Br4 Sb4 Se3 Te1 (space group P3m1)
functional: LDA
atomic volume: 29 Å³/atom

Ag2 Ni7 (space group P$\bar{3}$1m), neutral vacancy on the nickel sublattice (next to 6 Ag and 6 Ni), simulation box of 27 atoms
functional: HSEsol
DOS within ~0.4 eV of E$_F$: 0.329 states/eV per atom
near-E$_F$ spin polarization: -44.93 %
largest single-site spin moment (m$_{max}$): 1.099 μB